Calculated properties

r2SCAN gives ordered Ta0.25Nb0.75Se2 (P2/m) (+1.5% strain along the [100] axis, no transverse cell relaxation) a mean density of states in a window of roughly ±0.4 eV centred on EF of 0.603 states/eV per atom, an energy relative to the unstrained structure of 1.277 meV/atom and a uniaxial stress (+ tensile, − compressive) of 1.131 GPa.

vdW-DF-cx gives TaCr5N6 (P-6m2) a mean density of states in a window of roughly ±0.4 eV centred on EF of 0.633 states/eV per atom.

r2SCAN predicts that TiCo6Pb3Si3 (P3m1) (on the lattice of TiCo6Ge3Si3) has a mean density of states in a window of roughly ±0.4 eV centred on EF of 0.608 states/eV per atom.

SCAN predicts that HfNbN2 (Imma) has a mean density of states in a window of roughly ±0.4 eV centred on EF of 0.367 states/eV per atom.

r2SCAN predicts that ordered NiGe0.5Si0.5 (Cm) has a mean density of states in a window of roughly ±0.4 eV centred on EF of 0.263 states/eV per atom.

PW91 gives ordered Ta0.5Nb0.5C (P3m1) a mean density of states in a window of roughly ±0.4 eV centred on EF of 0.338 states/eV per atom.

optB88-vdW gives RuCo2NiSi8 (Cm) (pressure: 8 GPa) a mean density of states in a window of roughly ±0.4 eV centred on EF of 0.349 states/eV per atom.

PBEsol gives Ti5V3Si8 (Cmmm) a mean density of states in a window of roughly ±0.4 eV centred on EF of 0.679 states/eV per atom.

PBE gives PtNi6CuAl8 (Pmmm) (-1.5% uniaxial deformation along [001]) a mean density of states in a window of roughly ±0.4 eV centred on EF of 0.345 states/eV per atom.

PBEsol gives BaSr2Nb3O9 (P4/mmm) (+0.8% equibiaxial strain in (110)) (remark: doubtful) a mean density of states in a window of roughly ±0.4 eV centred on EF of 0.238 states/eV per atom and an energy relative to the unstrained structure of 1.436 meV/atom.

GFN1-xTB (tight binding) gives NbWSe4 (C2/m) (+1% equibiaxial strain in (100)) a mean density of states in a window of roughly ±0.4 eV centred on EF of 0.645 states/eV per atom.

PBE predicts that W3SnSSe7 (P3m1) (-2.4% biaxial strain in the (0001) plane) has a mean density of states in a window of roughly ±0.4 eV centred on EF of 0.243 states/eV per atom.

GFN1-xTB (tight binding) predicts that B2NAs (Pm) (shear strain of +3% between the [001] and [010] directions) has a mean density of states in a window of roughly ±0.4 eV centred on EF of 0.181 states/eV per atom, an energy relative to the unstrained structure of 3.505 meV/atom and a shear stress of 3.781 GPa.

PBE gives Co3NiSi8 (Cmmm) (+1% equibiaxial strain in (010)) a mean density of states in a window of roughly ±0.4 eV centred on EF of 0.274 states/eV per atom, an energy relative to the unstrained structure of 1.618 meV/atom and a half-trace of the in-plane stress tensor (compression negative) of 1.998 GPa.

r2SCAN gives Hf5NbC3N3 (P3m1) a mean density of states in a window of roughly ±0.4 eV centred on EF of 0.242 states/eV per atom.

PBE gives Pt3NiSi4 (Pmc21) (-0.75% equibiaxial strain in (001)) a mean density of states in a window of roughly ±0.4 eV centred on EF of 0.272 states/eV per atom and a half-trace of the in-plane stress tensor (compression negative) of -2.076 GPa.

PBEsol+D3 predicts that Ga8N5P3 (P3m1) has a mean density of states in a window of roughly ±0.4 eV centred on EF of 0.256 states/eV per atom.

revPBE predicts that Ni3AgCu2Sn2 (Cmmm) has a mean density of states in a window of roughly ±0.4 eV centred on EF of 0.512 states/eV per atom.

r2SCAN gives CoCu (C2/m) (R-3m order) a mean density of states in a window of roughly ±0.4 eV centred on EF of 0.579 states/eV per atom, a spin polarization near the Fermi level of -50.73 % and a largest local magnetic moment (spin contribution) of 1.892 μB.

PBEsol gives ordered Sn0.4375Ge0.125Si0.4375 (P3m1) (pressure: 2 GPa) a mean density of states in a window of roughly ±0.4 eV centred on EF of 0.172 states/eV per atom.

LDA gives AlB5P6 (Amm2) a mean density of states in a window of roughly ±0.4 eV centred on EF of 0.064 states/eV per atom.

vdW-DF predicts that TaMo3S8 (Imm2) (+0.5% uniaxial deformation along [001]) (remark: doubtful) has a mean density of states in a window of roughly ±0.4 eV centred on EF of 0.240 states/eV per atom.

rev-vdW-DF2 predicts that Si3C2Ge (P3m1) has a mean density of states in a window of roughly ±0.4 eV centred on EF of 0.225 states/eV per atom.

revPBE+SOC gives Ta3AlC2 (P63/mmc) (+2% biaxial strain in the (0001) plane) a mean density of states in a window of roughly ±0.4 eV centred on EF of 0.268 states/eV per atom.